First-principles data

(102) Cu<sub>2</sub>AgSbSe<sub>4</sub> surface [I-42m, no. 121] by r²SCAN → E<sub>vac</sub> − E<sub>F</sub> 5.4 eV
Mo<sub>2</sub>Bi<sub>5</sub>O<sub>11</sub>Cl<sub>5</sub> [P-1, no. 2] by r2SCAN+D4 → formation energy per atom -1.7 eV per atom